Calculations on an Au–C defect pair ($\mathrm{Au_{Si}}$–$\mathrm{C_{i}}$) in diamond cubic Si (charge -2, Cs symmetry, atom: the defect's C, with 3 Si as neighbours) with DFT-r2SCAN yield an Einstein frequency along the stiffest axis (all other atoms fixed) of 921 cm⁻¹, a second-highest vibrational wavenumber from the single-atom partial Hessian (all other atoms frozen) of 611 cm⁻¹ and a ν̃_E (softest axis, all other atoms fixed) of 308 cm⁻¹.
With HSE06 at r2SCAN's lattice, we obtain for a F–vacancy defect pair ($\mathrm{F_{C}}$–$\mathrm{V_{Si}}$) in 4H-SiC (4H polytype, charge -3, C1 symmetry, atom: the defect's F, with 1 Si as neighbours) an Einstein frequency along the stiffest axis (all other atoms fixed) of 637 cm⁻¹.
With DFT-r2SCAN, we obtain for C on O's site next to interstitial H in HfO2 [Pca21] (charge -3, at a 4-fold site of O, C1 symmetry, atom: the defect's H, with 3 Hf and 5 O as neighbours) an Einstein frequency along the stiffest axis (all other atoms fixed) of 1506 cm⁻¹, a second-highest vibrational wavenumber from the single-atom partial Hessian (all other atoms frozen) of 1262 cm⁻¹ and a ν̃_E (softest axis, all other atoms fixed) of 1040 cm⁻¹.
With DFT-r2SCAN, we obtain for P on Si's site next to Ti on Si's site in beta-Si3N4 [P63/m] (charge +1, C1 symmetry, atom: the defect's P, with 4 N as neighbours) an Einstein frequency along the stiffest axis (all other atoms fixed) of 671 cm⁻¹, a second-highest vibrational wavenumber from the single-atom partial Hessian (all other atoms frozen) of 638 cm⁻¹ and a ν̃_E (softest axis, all other atoms fixed) of 593 cm⁻¹.